Calculated properties

crystal & space group & theory & mean electron effective mass [electron masses] \\
\hline
Sr2CmRuO6 & P2_1/c & r²SCAN & 0.54 \\
C12H6O2Br4 & C2 & r2SCAN+rVV10 & 3.40 \\
CsLiPaTe3 (cesium lithium protactinium telluride) & P2_1/m & r2SCAN+rVV10 & 25.00 \\
Li2PbPuSe4 & P2/m & r²SCAN & 13.00 \\
C7H5N3O2 & P-1 & r2SCAN+rVV10 & 2.40 \\
FePO4 & C222_1 & r2SCAN+U & 33.00 \\
K3PrTm2Se6 & C2/m & r2SCAN+rVV10 & 0.53 \\
AcAg2O4 (actinium silver oxide) & C2/c & r²SCAN & 2.60 \\
YBiO4 (yttrium bismuth oxide) & C2/c & r²SCAN & 0.39 \\
Rb2ZnAsH & P21/m & r2SCAN+rVV10 & 0.44 \\
Rb3Ce2ScS6 & C2/m & r2SCAN+rVV10 & 0.91 \\
Cs2GeH4 & P2_1/m & r2SCAN+rVV10 & 0.91 \\
YBiO3 (yttrium bismuth oxide) & Pnma & r²SCAN & 0.86 \\
Ba2NdInS5 (barium neodymium indium sulfide) & Cmc2_1 & r2SCAN+rVV10 & 0.34 \\
Li2TaNbRu2Ge2 & P-4m2 & r²SCAN & 0.39 \\
LiSr2(CN2)Br3 & Fd-3m & r²SCAN & 0.39 \\
YCu2ScTe4 (yttrium copper scandium telluride) & P2/m & r2SCAN+rVV10 & 0.37 \\
RbUI4 (rubidium uranium iodide) & C2/m & r2SCAN+rVV10 & 1.40 \\
Cs3CeU2Te6 (cesium cerium uranium telluride) & C2/m & r2SCAN+rVV10 & 0.89 \\
K3Sm3ThSe8 (potassium samarium thorium selenide) & R-3m & r2SCAN+rVV10 & 0.71 \\
Rb3Nd2SmO6 (rubidium neodymium samarium oxide) & C2/m & r²SCAN & 0.62 \\
Rb2Pd3S4 (rubidium palladium sulfide) & Fmmm & r²SCAN & 1.10 \\
Ga2Se2S & Cc & r²SCAN & 0.22 \\
C7H8N2O2 & Cc & r2SCAN+rVV10 & 3.60 \\
Sr4PI5 & C2/m & r2SCAN+rVV10 & 0.58 \\
Na3AlF7 & P-1 & r²SCAN & 34.00 \\
BaScSe2F & P4/mmm & r²SCAN & 0.39 \\
Fr2TlLuF6 (francium thallium lutetium fluoride) & Fm-3m & r²SCAN & 0.77 \\
YScGe2O7 & C2 & r²SCAN & 0.50 \\
CsNdP4O12 & P2_1 & r²SCAN & 0.57 \\
Ba2Bi2O5 (barium bismuth oxide) & P2_1/c & r²SCAN & 0.62 \\
SrNbSbO6 & P-31c & r²SCAN & 0.98 \\